DFT results

(010) Ti2Cu3Al surface (space group Cmmm, no. 65), 6.3 Å slab / r²SCAN / mean distance to the nearest neighbour 2.538 Å / distance between the film's outermost nuclei 4.388 Å / shortest distance between two atoms 2.462 Å
IrPtNi2Si4 (space group Pm, no. 6) / MACE-MPA-0 (machine-learned potential) / shear modulus (Hill average) 75.52 GPa / Young's modulus (Hill average) 197.3 GPa / Poisson's ratio (Hill average) 0.306
(110) Ta4Ru3Al surface (space group P4/mmm, no. 123), 4.2 Å slab / PET-OMAD-S (machine-learned potential) / surface energy 2.25 J/m²
CoIr3Sb4P4 (space group P1, no. 1) / r²SCAN / energy of mixing from IrSbP and CoSbP in the P21/c structure 14.94 meV/atom
D03 Fe3Ge / PBEsol+SOC / calculated band gap 0.00 eV
LaYInGa (space group P4mm, no. 99), In_La× center, supercell size: 32 atoms / GGA-PBEsol / density of states within about 0.4 eV of the Fermi level 0.627 states/eV per atom
NaMoO2 (space group P-1, no. 2) / optPBE-vdW / density of states within about 0.4 eV of the Fermi level 0.015 states/eV per atom
(110) RuRhAl2 surface (space group Fm-3m, no. 225), 4.2 Å slab / GGA-PBEsol / work function 4.84 eV
(110) Ir2Ni5Ga surface (space group Fmmm, no. 69), 4.2 Å slab / GGA-PBEsol / surface energy 2.18 J/m²
CoCNO2H5Cl2 (space group C2/c), neutral N vacancy, 48-atom cell, from the pure elements / r²SCAN (remark: doubtful: it includes the strain energy of another functional's geometry) / formation energy 3.85 eV
HfVF6 (space group Fm-3m, no. 225), Cl_F center, Cl doping level: 16.7% / GGA-PBEsol / net spin moment of the cell 3 μB / largest spin moment on one atom 2.303 μB
Ti3Zn3N (space group Fd-3m, no. 227), Mo_Ti center, 1 in every 12 substituted / optPBE-vdW / substitution energy 0.90 eV
(010) CaYO4 surface (space group Cm, no. 8), 3.7 Å slab / GGA-PBEsol / work function 4.84 eV
Mg3ZrPd4 (space group P4/mmm, no. 123), V_Mg× center (14-fold site), supercell size: 32 atoms / r²SCAN / mean outward shift of the defect site's first shell of neighbours -0.052 Å / largest shift of a host atom 0.162 Å
HfTi4N (space group P-1, no. 2) / rev-vdW-DF2 / density of states within about 0.4 eV of the Fermi level 0.956 states/eV per atom
TiVRhGa (space group F-43m, no. 216) / r²SCAN / largest spin moment on one atom 2.422 μB
Hf8C3N3S2 (space group P-3m1, no. 164), V_C× center (site 2 of 2), supercell size: 48 atoms / GGA-PBEsol / density of states within about 0.4 eV of the Fermi level 0.274 states/eV per atom
(001) La2IrRhB2N2 surface (space group P-4m2, no. 115), 7.5 Å slab / r²SCAN / surface energy 1.04 J/m²
Sc2CrC2 (space group C2/m, no. 12) / HSE / density of states within about 0.2 eV of the Fermi level 0.447 states/eV per atom
ordered Ba1.5Sr0.5Ir4CuSb3 (space group Fmm2, no. 42) / GGA-PBEsol / formation energy -0.37 eV per atom
Ag12InSn3 (space group P4/mmm, no. 123), Sn_i× center, supercell size: 32 atoms / GGA-PBEsol / density of states within about 0.4 eV of the Fermi level 0.312 states/eV per atom
BaHf3N4 (space group P63/mmc), P substituting for N (3-fold site), 1 in 24 / r²SCAN / density of states within about 0.4 eV of the Fermi level 0.261 states/eV per atom
6R-tantalum(IV) selenide / r²SCAN+rVV10 / density of states within about 0.4 eV of the Fermi level 0.535 states/eV per atom
(100) ZrIrP surface (space group Pnma, no. 62), 16.2 Å slab / PET-OMat-S (machine-learned potential) / surface energy 2.24 J/m²